Simulation summary

According to r2SCAN+rVV10, a C atom (bonded to 3 H and N; one of 8 alike) of intact adsorbed Sn(NMe2)4 on amorphous HfO2 with a surface OH density of 6.7 nm⁻² (0.84 nm⁻² coverage) (remark: one small patch, and a learned potential made the glass; at best metastable, as a reacted form is lower; a bond of the surface opens) has a distance from C to its nearest bonded H neighbour of 1.09 Å, a d_max(C–H) of 1.10 Å, a bond length d(C-N) of 1.44 Å and a vertical offset Δz from the highest non-H atom of the pre-adsorption surface of 4.0 Å. According to DFT (r2SCAN), an O atom (bonded to 3 In; 2.98 Å from the defect) at an O vacancy (charge +2; the missing O was bonded to 4 In; nearest metals In at 2.2 Å, In at 2.5 Å, In at 2.6 Å, In at 2.6 Å and In at 3.7 Å) in amorphous In-Ga-Zn-O (In:Ga:Zn = 10:1:1) (remark: such values missed their lab check; a learned potential made the glass; the sign means little, as η is near 1) has a NQCC C_Q for ¹⁷O of -6.86 MHz and a quadrupole asymmetry parameter η of 0.96. At the hybrid DFT (HSE06) level, a-InGaZnO4 (cooled at 3 K/ps) with interstitial F (E_F − E_CBM = 0, Δμ = 0 with respect to ½F2) (remark: a learned potential made the glass; not checked against measurements) shows a standard deviation of the site-dependent formation energy for the charge state q = -1 of 0.21 eV. According to r2SCAN+rVV10//rev-vdW-DF2, an atomic F adlayer on the Si-terminated ZrSi2(021) surface (c < a < b) (lateral cell area: 0.92 nm²) (remark: not checked against measurements) has an adsorbate formation energy averaged over the layer, 1.1 nm⁻², with the chemical potential set by F2(g) of -4.43 eV. At the transition-state theory on optB88-vdW//r2SCAN+rVV10 level, the reaction MoCl5 → MoCl5* (between the inhibitors) at a full inhibitor layer of hexanethiol (bound by HexSH → C6H13S* + ½ H2; 6.1 per nm²), less one molecule per cell, on bare W(110) (1.48 nm² cell, gas at 10 Pa) (remark: not checked against measurements; each molecule is taken to wait as the bound ion; from a constrained structure, not a true saddle; the adsorbed precursor is ionized, so this holds only at about one per cell; the inhibitors move aside, over an unknown barrier; the reference layer relaxed to a lower form; the top may be a constrained point on the way into the layer; with estimated vibrations) shows an Arrhenius activation energy for reaction from the adsorbed state (400 °C) of 1.42 eV and a log10[k(400 °C)/s⁻¹] for the adsorbed precursor state reacting of 1.5. At the r2SCAN ΔSCF on r2SCAN+rVV10 geometries level, a surface O atom (bonded to H and Si; donating an H bond to O; 0.3 Å below the surface's top heavy atom; one of 8 alike) of α-cristobalite SiO2(101) slab with single (Q3) silanols at a coverage of 4.9 nm⁻² (remark: its lab check passed, but had no case like this) shows an O 1s BE (vs. E_vac, one-point calibration to experiment) of 538.52 eV, a ΔBE(O 1s) vs. the substrate peak of 0.54 eV, an initial-state O 1s chemical shift referenced to the substrate signal of 0.01 eV and a final-state contribution to the O 1s core-level shift relative to the substrate peak of 0.53 eV. At the DFT (r2SCAN) level, sigma-5 (310)[001] symmetric tilt grain boundary in fcc Rh with Al impurity (1 solute atom per 0.91 nm²) (remark: only its sign was checked against measurements) shows a Rice-Wang ΔW_sep per solute, most favorable free-surface site on either side of the fracture (< 0 embrittling) of -0.24 eV and a change in work of separation per area, solute in the most favourable surface site on either side of the fracture of -0.04 J/m². At the ωB97M-V//ωB97X-D3(BJ) level, the dissociation of Ta(NH2)4⁺ into Ta(NH2)3 and NH2⁺ in the gas phase (remark: not checked against measurements) shows a ΔE_diss(0 K) of 10.04 eV. At the RPBE + defect scattering theory level, off-center substitutional O at the Hf site in HfSi2 (Cmcm, orthorhombic) (remark: not checked against measurements) shows a Tr(Δρ_0)/(3c) (c → 0) of 90.9 μΩ cm per at.%. According to B3LYP-D4/C-PCM with no outer waters, [V(OH)2(H2O)4]+ in water (octahedral, spin multiplicity 3) has a highest harmonic vibrational frequency of 3824 cm^-1. At the r2SCAN+rVV10 level, an unsupported 5-cation-layer ZrO2 (001) slab cleaved from the centrosymmetric orthorhombic Pbcn phase (Miller indices referred to a 5.0 × 5.6 × 5.2 Å cell, clean surface) (remark: not checked against measurements; the Pbcn crystal isn't quite a minimum; the k-mesh can miss a band edge) shows an electron affinity E_ea of the termination with the higher vacuum energy, using the bulk conduction band edge of 3.09 eV and an EA (bulk band edge, lower-vacuum-level surface) of 1.94 eV. At the r2SCAN+rVV10 level, a surface Mo atom (bonded to O and 10 Mo, and to Cl of the adsorbate; 1.1 Å below the adsorbate-free surface's top heavy atom; one of 2 alike) beside intact adsorbed AlCl3 on 0.5 ML O(3-fold hollow)/Mo(110)-(2×1) (0.89 nm⁻² coverage) (remark: at best metastable, as a reacted form is lower) shows a bond length d(Mo-O) of 2.25 Å, a d_min(Mo–Mo) of 2.55 Å, a d_max(Mo–Mo) of 3.30 Å and a d(Mo–Cl_ads) of 2.77 Å. According to PBEsol on r2SCAN geometries, an interstitial In solute atom in hydrogen-containing amorphous silicon nitride (SiN:H, 20% H) (charge state q = 0, lowest-energy site per supercell, averaged over supercells) (remark: not checked against measurements; the glass is a bond-switching model; the guest binds to a flaw of the glass in some cells) has a dissolution energy relative to bulk In of 1.87 eV and a solution energy relative to an isolated In atom of -0.86 eV. At the rev-vdW-DF2 level, diffusion of the Al self-interstitial along the coincidence interface of Al-terminated θ-CuAl2(001) with two sheets of graphene (supercell with 3:20 surface unit cells, rotation angle 15°, in-plane strains in graphene of 3.5% and -0.4%) (remark: the same calculation in r2SCAN missed its lab check; an idealized interface) shows an E_m along [010] of 0.30 eV and an E_m along [-100] of 0.30 eV. At the B2GP-PLYP-D3(BJ)//ωB97X-D3(BJ) level, gaseous NbF5 (name: niobium pentafluoride) (remark: not checked against measurements) shows a VIE of 15.28 eV, an AIE of 13.23 eV, an EA (vertical) of 1.11 eV, an adiabatic electron affinity E_ea of 1.85 eV and an anion VDE of 2.49 eV. At the rev-vdW-DF2 level, the TS geometry for migration of atomic sulfur into the Al3Sc(111) surface terminated by both Al and Sc (between the most favorable site in the first 2.15 Å below the surface and the most favorable one 2.15–4.3 Å down, 1.1 S atoms/nm²) (remark: the saddle leads to a state with a displaced host atom) shows a maximum host-atom displacement Δr_max of 0.76 Å and an elastic energy of the host crystal of 2.09 eV. At the DFT (r2SCAN) level, La2B3Cl (P-6m2, hexagonal) shows a cell length a of 7.816 Å and a cell parameter along the c axis of 8.242 Å. According to HSE06 on r2SCAN+rVV10 geometries, wurtzite AlN with 41.7% Sc on the cation sublattice ((0001) epitaxial film, +3% biaxial strain, alloy modeled by one Al28Sc20N48 SQS, polarization reversal of 48 formula units along the lowest path found without constraints) (remark: not checked against measurements) has an activation barrier for ferroelectric switching of 22.4 meV per formula unit. According to r2SCAN+rVV10//rev-vdW-DF2, TiNCl2* dissociation to TiNCl* + Cl* on the TiN(100) surface exposing both N and Ti (remark: this method puts whole depositions too far uphill) has a reaction energy for separately adsorbed reactants and products of 1.09 eV. At the r2SCAN+rVV10//rev-vdW-DF2 level, atomic Cl adsorbed on N-terminated ε-TaN(10-11) (remark: the same calculation in rev-vdW-DF2 missed its lab check on binding energies) shows a harmonic Gibbs free energy of adsorption at 10 Pa and 200 °C of -3.96 eV, a harmonic Gibbs free energy of adsorption at 10 Pa and 300 °C of -3.75 eV and a harmonic Gibbs free energy of adsorption at 10 Pa and 400 °C of -3.55 eV. According to r2SCAN+rVV10//rev-vdW-DF2, SiCl overlayer on Ir(111) (lateral cell area: 1.03 nm²) has a mean energy of formation per adspecies at a surface density of 1.0 nm⁻², relative to SiH4(g), HCl(g) and H2(g) of -3.35 eV, a mean energy of formation per adspecies at a surface density of 1.9 nm⁻², relative to SiH4(g), HCl(g) and H2(g) of -3.32 eV, a mean energy of formation per adspecies at a surface density of 2.9 nm⁻², relative to SiH4(g), HCl(g) and H2(g) of -3.29 eV, a mean energy of formation per adspecies at a surface density of 3.9 nm⁻², relative to SiH4(g), HCl(g) and H2(g) of -3.27 eV, a mean energy of formation per adspecies at a surface density of 4.8 nm⁻², relative to SiH4(g), HCl(g) and H2(g) of -3.23 eV and a mean energy of formation per adspecies at a surface density of 6.8 nm⁻², relative to SiH4(g), HCl(g) and H2(g) of -3.15 eV. According to hybrid DFT (HSE06), an O interstitial defect in FeSi-type RuSi (using elemental reference phases for the atomic chemical potentials) (remark: an unsure finite-size correction; a lower state may be missing; not checked against measurements) has an E_form (E_F at midgap) of 1.07 eV, a favored charge state for the Fermi level at the gap center of 0.00 e and a defect formation energy at the valence band maximum (q = 0) of 1.07 eV. According to DD-RSH-CAM, S incorporated on the O sublattice in MgO has a distance between S and its nearest neighbor O in the +4 charge state of 1.64 Å, a displacement of S from the lattice site in charge state +4 of 0.77 Å, a distance between S and its nearest neighbor O in the +3 charge state of 1.63 Å, a displacement of S from the lattice site in charge state +3 of 0.59 Å, a distance between S and its nearest neighbor Mg in the +1 charge state of 2.32 Å and a displacement of S from the lattice site in charge state +1 of 0.00 Å. At the DFT (r2SCAN) level, interstitial F in 4H-SiC (P63mc) (4H polytype, charge +1, Cs symmetry, atom: the defect's F, with 1 C and 1 Si as neighbours) shows a highest local vibrational mode (LVM) frequency with only this atom allowed to move of 752 cm^-1, a single-atom vibrational frequency along the axis of intermediate stiffness with all other atoms frozen of 303 cm^-1 and an Einstein wavenumber along the softest principal axis (all other atoms fixed) of 159 cm^-1. At the hybrid DFT (HSE06) level, interstitial H near the interface of HfO2/SiO2 on Si(001) (1.6 Å into the amorphous SiO2 from interface 1, the upper (001) face of Si against SiO2, bonded to 1 Si at charge +1, bonded to 1 Si at charge -1) (remark: one site in one model) shows a total spin magnetic moment (q = 0) of 1 μB, an IAO partial charge on H (charge state 0) of 0.01 e and a maximum Hirshfeld spin moment on a single atom (H), charge state 0 of 0.74 μB. According to r2SCAN+rVV10, ZnEt2 adsorbed on Ge(100)-(2×1), with one Cl on each dimer atom (non-dissociative adsorption, θ = 0.78 nm⁻²) (remark: at best metastable, as a reacted form is lower in r2SCAN+rVV10) has a slab deformation energy of 0.00 eV, a deformation energy of the adsorbate of 0.00 eV, an E_int between the deformed adsorbate and surface of -0.44 eV and a nonlocal correlation contribution to the adsorption energy (dispersion) of -0.28 eV. At the ωB97M-V//ωB97X-D3(BJ) level, the gas-phase dissociation SeMe(NCO)⁻ → SeMe + NCO⁻ (remark: not checked against measurements) shows a ΔE_diss(0 K) of 0.38 eV. According to PBE0-D3(BJ)//ωB97X-D3(BJ), the gas-phase dissociative ionization e⁻ + Rh(allyl)(CO)2 → Rh(CO)2 + allyl⁺ + 2 e⁻ (remark: not checked against measurements) has a thermochemical threshold at 0 K of 11.36 eV. At the DFT (r2SCAN) level, an O atom (bonded to 2 Ga and 1 Zn at 1.82 to 1.96 Å) in amorphous GaZnO_x (Ga/Zn = 1/1) (defect-free quenched configuration #1) (remark: such values missed their lab check; a learned potential made the glass) shows a NQCC C_Q for ¹⁷O of 5.59 MHz and a quadrupole asymmetry parameter η of 0.42. At the PBEsol ΔSCF on r2SCAN+rVV10 geometries level, a surface Cu atom (bonded to 9 Cu, and to S of the adsorbate; level with the adsorbate-free surface's top heavy atom; one of 3 alike) beside adsorbed atomic S on pristine copper (111) substrate (1.14 nm⁻² coverage) shows a Cu 2p3/2 BE (vs. E_F, one-point calibration to experiment) of 932.75 eV and a ΔBE(Cu 2p3/2) vs. the substrate peak of -0.06 eV. According to r2SCAN + harmonic transition-state theory, Cl migration by the interstitial mechanism in TiAl3 (I4/mmm) (in the fastest direction, within the (001) plane, under 1 bar of Cl2, as if the solution stayed dilute and no compound formed) (remark: not checked against measurements) has a log₁₀[Φ/(atoms m⁻¹ s⁻¹)] at 100 °C of -36.7, a log₁₀[Φ/(atoms m⁻¹ s⁻¹)] at 400 °C of -12.5 and a log₁₀[Φ/(atoms m⁻¹ s⁻¹)] at 800 °C of -1.3. According to LAK on r2SCAN geometries, an O atom (bonded to 3 Ga; 3.22 Å from the defect) at an O vacancy holding one H (charge -1; as H on metal; the missing O was bonded to 3 Ga; nearest metals Ga at 1.1 Å, Ga at 1.6 Å, Ga at 2.5 Å, Ga at 3.1 Å and Ga at 3.4 Å) in glassy Ga2O3 (remark: such values missed their lab check; a learned potential made the glass; metals trap two of the electrons, and in HSE06 such forms are almost never as stable as charge +1) has a NQCC C_Q for ¹⁷O of 5.66 MHz.